| compound | space group | theory | result |
|---|---|---|---|
| monoclinic In2ZnSr8 | C2/m, No. 12 | r2SCAN | formation energy -0.27 eV per atom |
| trigonal Hg2NaCs3F9 | P-3m1, No. 164 | HSE06 | calculated gap of one spin 4.53 eV |
| tetragonal Ni9MoSi2 | P4/mmm, No. 123 | r2SCAN | absorption of a small sphere in water (400 to 700 nm) 12 μm²/μm³; absorption of a small sphere in water (700 to 1350 nm) 2.7 μm²/μm³ |
| orthorhombic AgAcSrS3 | Cmcm, No. 63 | r2SCAN+rVV10 | volume 25.9 Å³ per atom |